formula	method	remark	migration barrier of the W vacancy [eV]	migration barrier of the W self-interstitial [eV]
W self-diffusion in bulk W	RPBE	the same calculation in r2SCAN missed its lab check	1.69	0.00